Simulation summary

Ba2OsC2 (Pnnm) was studied in r2SCAN, where its mass per unit volume equals 6.78 g/cc, its ΔE vs. competing phases equals 39 meV atom⁻¹, its E_coh per atom equals 5.54 eV per atom and its total density of states (TDOS) at E_F equals 0.10 per eV per atom.